First-principles data

TiWB2 (space group Amm2) / DFT (r2SCAN) / incompressibility: 295 GPa
NiGaO(AsO4) (space group C2/c) / hybrid DFT (HSE06) / magnetic moment per atom: 0.00 μB/atom
Mg2ReTcO6 (space group R3) / DFT (r2SCAN) / cell volume per atom: 10.6 Å³ per atom
ZrTi2Cl6 (space group P-31m) / r²SCAN+rVV10 / cell volume per atom: 20.9 Å³ per atom
FePO4 (space group Fddd) / DFT (r2SCAN) / D_calc: 1.80 g cm⁻³ / energy relative to competing phases: 35 meV/atom / cohesion energy: 5.31 eV per atom; vs observed: FePO4 (phase not stated): density = 3.04 g/cm³
K2MnPdF6 (space group P4/m) / r²SCAN+U / cell volume per atom: 14.9 Å³ per atom
VNiBe (space group Pnma) / DFT (r2SCAN) / cell volume per atom: 10.4 Å³ per atom
Heusler ScPd2In (space group Fm-3m) / DFT (r2SCAN) / magnetic moment per atom: 0.00 μB/atom
Ti9O (space group C2/m) / DFT-PBE / magnetic moment per atom: 0.00 μB/atom
chalcopyrite AgGaS2 / DFT (r2SCAN) / E_f: -0.63 eV per atom; vs observed: formation enthalpy = -302.8 kJ/mol (298 K, EMF)
ordered W0.5Mo0.5Ru (space group Pmm2) / DFT (r2SCAN) / E_f: 0.15 eV per atom
LuZnAsO (space group P4/nmm) / hybrid DFT (HSE06) / E_f: -1.88 eV per atom